First-principles data

1. a shorted capacitor of polar (Pca21) Hf0.5Zr0.5O2 (001) between RuAl(110) electrodes, 8 cation planes thick, ordered alloy, CsCl-type RuAl strained to fit the film, abrupt single-domain model, polarization counted from cubic fluorite, with 1/2 H added for each outermost cation at its top interface, polarized toward the top interface: spin-polarized r2SCAN+rVV10 on geometries relaxed without spin (remark: the same calculation in HSE06 missed its lab check) electron barrier (interface that the polarization points away from) 1.64 eV, electron barrier (interface that the polarization points toward) 1.90 eV, hole barrier (interface that the polarization points away from) 2.97 eV, hole barrier (interface that the polarization points toward) 2.71 eV
2. P in place of Hf at the 180° domain wall on (010) in polar orthorhombic (Pca21) Hf0.5Zr0.5O2, with the tetragonal pattern reversed and the polar layers in register, which is locally Pbca, cations ordered in planes that alternate along c, charge +1, defect at (0, 0, 0) of the non-polar parent's cell, one defect per 53 Å² of wall, wall moving with oxygen crossing the cation plane: HSE06 on r2SCAN+rVV10 geometries (remark: not checked against measurements) barrier for the same area of wall without the defect 0.849 eV
3. ordered In$_{0.25}$Al$_{0.75}$As (P$\bar{4}$3m, #215), zinc at an interstitial site, alloy with an ordered atomic arrangement: DFT (r2SCAN) distance from the Zn atom to its nearest neighbour, Al (charge 0) 2.57 Å
4. elementary step CH$_3$OH* + * → CH$_2$OH* + H* on NiAl(100) with Al termination: harmonic transition-state theory on optB88-vdW//rev-vdW-DF2 (remark: the same calculation in rev-vdW-DF2 missed its lab check on barriers) log10 of the forward rate constant in s⁻¹ (200 °C) 0.3, log10 of the forward rate constant in s⁻¹ (300 °C) 2.3, log10 of the forward rate constant in s⁻¹ (400 °C) 3.7, log10 of the backward rate constant in s⁻¹ (300 °C, per site at unit coverages) -4.2, log10 of the reaction probability per collision from the gas (300 °C) -5.0
5. Pd$_2$Si (palladium silicide) (P$\bar{6}$2m, #189), palladium-site chromium, most favorable crystallographically distinct site: optB86b-vdW on r2SCAN geometries (remark: not checked against measurements) solution energy (against bulk Cr and bulk Pd) 1.40 eV
6. monoclinic zirconium dioxide, zirconium-site gallium next to zirconium-site silicon, charge 0, spin 1/2, about C1 symmetry, nucleus: Ga with 6 O at 1.92 to 2.10 Å, part of the defect, 4.93 Å from the atom with the most spin: hybrid DFT (HSE06) (remark: a lower, rearranged state exists; the isotropic part lacks core polarization) principal ⁶⁹Ga hyperfine value (smallest in size) 0.03 MHz, principal ⁶⁹Ga hyperfine value (middle in size) -0.07 MHz, principal ⁶⁹Ga hyperfine value (largest in size) 0.73 MHz
7. zinc-blende silicon carbide, silicon-site copper, 3C polytype, charge 0, spin 3/2, about Td symmetry, nucleus: Si with 4 C at 1.86 to 1.89 Å, 3.09 Å from the atom with the most spin, mean of 12 alike: PBEsol on HSE06 geometries net spin on the atom (in its Voronoi cell) 0.017 electrons
8. Ge dangling bond (backed by two Ge and one O) with added O near the interface of GeO2 on Ge(001), located in Ge, interface 1 at a distance of 0.8 Å: hybrid DFT (HSE06) (remark: one site in one model; the passivant also bonds to other atoms; this method missed its lab check) isotropic Ge-73 hyperfine coupling of the atom with the most spin (charge state 0) -297.7 MHz
9. clean (1$\bar{1}$02) face of α-phase Al$_2$O$_3$, etch step CH3F(g) → CH3 (on 1 O) + F (on 1 Al) (CH3F breaking its C-F bond), 1.22 nm² supercell: r2SCAN+rVV10 (remark: charges from the smooth valence density) Bader charge of the reacting Al atom at the transition state 2.52 e, Bader charge of the reacting O atom at the transition state -1.51 e, Bader charge of the reacting C atom at the transition state 0.02 e, Bader charge of the reacting F atom at the transition state -0.75 e
10. Cu$_3$Al (Pmmn, #59), self-supporting film (orientation (001), thickness 0.45 nm), with b longer than a, 4 atomic layers, Al/Cu-terminated top and bottom, cleaved 0.77 Å above the next Cu layer, 300 K, current flowing along [010]: PBEsol on rescaled r2SCAN geometries (remark: not checked against measurements) ballistic conductance per width 8.26 G₀/nm, ballistic conductance per cross-sectional area 1.43 ×10¹⁵ S/m², ratio to the bulk's ballistic conductance per area 1.49, ratio to the bulk's conductivity (at the same constant relaxation time) 1.64
11. vitreous InGaZnO$_4$, reaction In-O + HBr → In-Br + H-O of one molecule with one In-O bond, 2.07 Å bond (low-product choice), In attacked with 6 O neighbours, leaving O with 1 Ga and 2 In neighbours at 98° and 159° to the bond: r2SCAN+rVV10 (remark: this method missed its lab check on reaction energies; a learned potential made the glass; other bonds change too; the search is unsure in glasses with a metal; the molecule falls apart with no barrier) reaction energy (from the free gas and the empty glass, negative if favourable) -0.36 eV
12. gaseous VCl3(NiPr2), name: trichloro(diisopropylamido)vanadium: binary-encounter-Bethe (BEB) theory on Hartree-Fock orbitals with an ωB97M-V threshold (remark: not checked against measurements; its ionization threshold is unsure) peak total electron-impact ionization cross section 28.5 Å², electron energy at the peak of the ionization cross section 76 eV
13. CoSi (P213), free-standing 1.75 nm thick (100) film, 32 atomic layers, both faces Co/Si-terminated and cut 0.87 Å above the next Co/Si layer, with 5.2 O atoms/nm² adsorbed in an ordered layer on the top face, 300 K, current along the more conductive in-plane <100> axis, by projection on atomic spheres: DFT (r2SCAN) (remark: magnetic here, unlike the bulk, perhaps spuriously) share of the ballistic conductance (layer 30 from the top, Si) 1.6 %, share of the ballistic conductance (layer 31 from the top, Si) 1.5 %, share of the ballistic conductance (layer 32 from the top, Co) 7.5 %
14. Mn diffusion along the Σ19 (331)[1-10] symmetric tilt grain boundary in fcc Cu: DFT-PBEsol (remark: the same calculation in r2SCAN missed its lab check) activation energy including any defect formation (along [1-10]) 1.30 eV, activation energy including any defect formation (along [11-6]) 1.55 eV, activation energy in the easiest direction minus the bulk's -0.73 eV, activation energy in the easiest direction minus the bulk's, plus the segregation energy -0.89 eV
15. cubic yttria, yttrium-site aluminum next to interstitial oxygen, charge 0, on the Y site with 6 O at 2.25 to 2.33 Å, atom: Al with 5 O at 1.83 to 2.09 Å, part of the defect: r2SCAN ΔSCF (remark: such values missed their lab check, which had only other elements) core-level Al 2p binding-energy shift (relative to Al on Y's site at charge 0) 0.13 eV, initial-state part of the Al 2p shift (relative to Al on Y's site at charge 0) 0.17 eV, final-state (screening) part of the Al 2p shift (relative to Al on Y's site at charge 0) -0.04 eV
16. amorphous In-Ga-Zn oxide (In:Ga:Zn = 10:1:1), O atom (neighbours In at 2.15 Å (which has 5 O), In at 2.17 Å (6 O), In at 2.20 Å (6 O), In at 2.24 Å (6 O)), defect-free, quenched sample 7, 1 eV broadening, energy scale calibrated to ZnO's measured peak: r2SCAN with half a core hole (remark: such values missed their lab check; a learned potential made the glass) onset of the O K-edge absorption (where the cross-section reaches 0.25 Mb) 531.29 eV, centroid of the O K-edge absorption (over 528 to 548 eV) 538.42 eV, peak energy of the O K-edge absorption (1st of 3 peaks) 533.3 eV, peak energy of the O K-edge absorption (2nd of 3 peaks) 535.6 eV, peak energy of the O K-edge absorption (3rd of 3 peaks) 539.8 eV
17. ZrSiO$_4$ (zirconium orthosilicate) (I4$_1$/amd, #141), zirconium-site rhodium: hybrid DFT (HSE06) (remark: less sure for a partly filled d or f shell; the carriers may be the host's own; a charge may not be stable; the host's gap may be too narrow) transition level above valence band (+3/+1) 0.50 eV, transition level below conduction band (+3/+1) 5.96 eV, transition level above valence band (-2/-3) 5.50 eV, transition level below conduction band (-2/-3) 0.96 eV
18. CuAu-I ordered In$_{0.5}$Ga$_{0.5}$As, gallium-site beryllium next to indium-site silicon, In and Ga in alternate (001) planes (the real alloy is mostly random), charge 0, atom: Si with 4 As at 2.40 to 2.42 Å, part of the defect: HSE06 ΔSCF on r2SCAN geometries (remark: such values missed their lab check; one k-point can split like atoms by about 0.3 eV; the frozen core may make Si's shifts 10 to 20% too large) core-level Si 2p binding-energy shift (relative to Si on Ga's site at charge +1) -0.35 eV
19. HF$_2$⁻ attack on a Si(OH)$_2$F-GeH$_3$ cluster representing SiGe with Si–Ge bond rupture in aqueous medium, with 3 extra explicit water molecules and 1 M etchant, via an associative route: ωB97M-V/SMD//B3LYP-D4 (remark: this method missed its lab check; ωB97M-V's barriers for Ge and SiGe are far above those from measured etch rates) Gibbs energy barrier at 25 °C (largest rise from the reactants or any minimum reached first) 40.6 kJ/mol, log10 of the Eyring rate per bond in s⁻¹ (25 °C, 1 mol/L of etchant) 5.7, log10 of the second-order Eyring rate constant per bond in L mol⁻¹ s⁻¹ (25 °C, dilute limit) 5.7
20. amorphous In-Zn oxide (In:Zn = 1:1), O atom (bonded to 3 In and 1 Zn; 2.89 Å from the defect) at interstitial H (charge -1; as H on metal; nearest metals Zn at 1.6 Å, Zn at 1.6 Å, In at 2.9 Å, In at 2.9 Å and In at 3.2 Å): DFT (r2SCAN) (remark: such values missed their lab check; a learned potential made the glass; usually not the lowest form at this charge; includes a lasting rearrangement of the glass) quadrupole coupling C_Q of ¹⁷O 1.70 MHz, field-gradient asymmetry η 0.88
21. hydroxylated bixbyite In2O3(111), with 3.4 bridging OH per nm², In atom (in C2H6In; bonded to 2 C, and to 2 O of the surface) of the adsorbed product of the step O-H* + InMe3 → O-InMe2* + CH4, coverage 0.56 per nm²: r2SCAN ΔSCF on r2SCAN+rVV10 geometries (remark: its lab check passed, but had no case like this; its calibration, in a metal, may not carry over; the product may have lower forms) core-level In 3d5/2 binding energy (from the vacuum level of the adsorbate-free surface, calibrated to one measured line) 448.76 eV
22. bare Rh(111), ordered monolayer of the thiol C7H8S (R-SH → RS* + ½ H2, R = benzyl), 3.22 molecules per nm², 1 per cell: r2SCAN+rVV10 on rev-vdW-DF2 geometries (remark: not checked against measurements) reaction energy per molecule (from the uncoated surface and the gas, negative if favourable) -2.67 eV, work function of the uncoated surface 5.25 eV
23. AlN (10$\bar{1}$0) face with all top aluminum sites singly occupied by OH and all top nitrogen sites singly occupied by hydrogen, W atom (in F5W; bonded to 5 F, and to O of the surface) of the adsorbed product of the step O-H* + WF6 → O-WF5* + HF, adsorbed at a surface density of 1.08 × 10¹⁴ per cm²: r2SCAN ΔSCF on r2SCAN+rVV10 geometries (remark: not checked against measurements; the surface is metastable, as it has a lower form; the product may have lower forms; less sure, as electrons probably drifted into a level that the hole pulls down; less sure for a transition metal in a compound) core-level W 4f7/2 binding-energy shift (relative to W bonded to 6 F in gaseous WF6) -3.16 eV, final-state (screening) part of the W 4f7/2 shift (relative to W bonded to 6 F in gaseous WF6) -1.69 eV
24. GaAl7N8 (Cm), Sr on Al's site, an ordered alloy, on the 2a site with 4 N neighbours at a mean 1.90 Å: hybrid DFT (HSE06) (remark: a charge may not be stable; a lower state may be missing; a further charge may be stable; not checked against measurements) highest stable charge 2 e
25. ordered In$_{0.25}$Al$_{0.75}$P (P$\bar{4}$3m, #215), indium-site hafnium, alloy with an ordered atomic arrangement: hybrid DFT (HSE06) (remark: this method missed its lab check on levels) zero phonon line (hole capture at charge 0) 1.99 eV, relaxation energy (hole capture at charge 0) 0.13 eV, emission peak if radiative (hole capture at charge 0) 1.86 eV, emission width at 300 K (hole capture at charge 0) 0.19 eV
26. amorphous indium gallium zinc oxide with an atomic ratio of In:Ga:Zn = 1:3:6, Zn atom (bonded to 4 O at 1.94 to 2.10 Å), quenched, defect-free, sample ID 6: r2SCAN with semicore states (remark: such values missed their lab check; a learned potential made the glass; the sign means little, as η is near 1) quadrupole coupling C_Q of ⁶⁷Zn -15.9 MHz
27. c-boron nitride, antisite nitrogen on the boron sublattice, charge -1, spin 1/2, about Cs symmetry, nucleus: B with 4 N at 1.55 to 1.61 Å, 3.11 Å from the atom with the most spin, mean of 2 alike: r2SCAN on HSE06 geometries quadrupole coupling eQVzz/h of ¹¹B 0.53 MHz, net spin on the atom (in its Voronoi cell) 0.004 electrons
28. ZrO$_2$ (polar orthorhombic, No. 29) doped with Y and Mo on 6.25% and 3.12% of the cation sites respectively, cell and ions relaxed to zero stress, single Zr$_{29}$Y$_2$MoO$_{64}$ SQS cell: r2SCAN+rVV10 density 5.992 g/cm³, effective polar phonon frequency 295 cm-1
29. low quartz (silicon dioxide), silicon-site germanium next to silicon-site magnesium, charge-state-specific ground-state geometry: DD-r2SCAN (remark: depends on the cell's size; not checked against measurements) relaxation volume (charge 0) 23.7 Å³, slope of the formation energy with tensile biaxial strain in the (001) plane (charge 0) -152 meV/%, slope of the formation energy with tensile strain under uniaxial stress along [100] (charge 0, minimum over orientations) -121 meV/%, slope of the formation energy with tensile strain under uniaxial stress along [100] (charge 0, maximum over orientations) 10 meV/%
30. 1L-NbOF$_2$ in the NbOI$_2$-type phase, uniform polarization reversal at fixed lattice: r2SCAN+rVV10 (remark: not checked against measurements) switching barrier 2.45 meV per 8-atom cell
31. amorphous indium-zinc oxide (2:1 In:Zn), O atom (bonded to 3 In and 1 Zn at 2.06 to 2.40 Å), quenched, defect-free, sample ID 4: r2SCAN with semicore states (remark: such values missed their lab check; a learned potential made the glass) quadrupole coupling C_Q of ¹⁷O 2.89 MHz
32. HfC (hafnium monocarbide) (Fm$\bar{3}$m, #225), Na dissolved, element-rich limits at μ$_i$ = μ$_i$(pure element) or where a vacancy formation energy reaches zero, other compounds neglected: PBEsol on r2SCAN geometries (remark: not checked against measurements) equilibrium activation energy of diffusion as an interstitial, from its most stable site (Hf-rich) 3.46 eV, equilibrium activation energy of diffusion as an interstitial, from its most stable site (C-rich) 4.68 eV